Calculated properties

Within rev-vdW-DF2 on r2SCAN+rVV10 geometries, the reaction Si-O + H2O → Si-OH + H-O of one molecule with one Si-O bond in Si2N2O with an amorphous structure (attack on Si bonded to 3 O and 1 N, cleaving one typical 1.61 Å bond to O that bridges 2 Si at 122°) (remark: barely checked against measurements; a learned potential made the glass; probably about 0.2 eV too low, to judge by coupled cluster on molecules; the attacked bond doesn't fully break) is found to have a barrier height ΔE‡ relative to the infinitely separated molecule and glass of 2.30 eV and a barrier to reaction from the molecule's energetically most favourable state beside the bond of 2.39 eV.
The reaction O-H* + MoF6 → O-MoF5* + HF at a full inhibitor layer of (dimethylamino)trimethylsilane (bound by SiMe3(NMe2) + H* → SiC3H9* + C2H7N; 2.7 per nm²), less one molecule per cell, on amorphous Al2O3 with 7.2 OH per nm² (1.11 nm² cell) was studied in rev-vdW-DF2//r2SCAN+rVV10 (remark: not checked against measurements; one patch of a glass that a learned potential made; the slab has a lower form), where its saddle-point energy relative to the isolated reactants equals -0.08 eV, its activation energy from the adsorbed state equals 0.63 eV, its change in transition-state energy on inhibition, inhibited minus uninhibited, most favourable site on each surface equals 0.76 eV, its energy change of reaction from isolated reactants to adsorbed products equals -1.34 eV and its overall reaction energy, separated reactants to separated products equals -1.01 eV.
The reaction Hf(NMe2)4 → C8H23HfN4* + H* (by C-H scission; Hf(NMe2)4 = tetrakis(dimethylamido)hafnium) at a full inhibitor layer of ethanol (bound by EtOH → C2H5O* + ½ H2; 5.9 per nm²) on bare Mo(110) (1.54 nm² cell) was studied in optB88-vdW//r2SCAN+rVV10 (remark: not checked against measurements; an unconfirmed saddle), where its saddle-point energy relative to the isolated reactants equals 1.02 eV, its activation energy from the adsorbed state equals 1.89 eV and its change in transition-state energy on inhibition, inhibited minus uninhibited, most favourable site on each surface equals 3.80 eV.
Within rev-vdW-DF2//r2SCAN+rVV10, the reaction Ru(tmm)(CO)3 → C7H5O3Ru* + H* (by C-H scission; Ru(tmm)(CO)3 = tricarbonyl(trimethylenemethane)ruthenium) at a full inhibitor layer of trimethylamine (bound by NMe3 → C3H8N* + ½ H2; 3.2 per nm²), less one molecule per cell, on clean Ru(0001) (slab cell with a surface area of 1.57 nm²) (remark: not checked against measurements; other bonds change too; the top may be a constrained point on the way into the layer) is found to have a saddle-point energy relative to the isolated reactants of -0.22 eV and a change in transition-state energy on inhibition, inhibited minus uninhibited, most favourable site on each surface of 2.82 eV.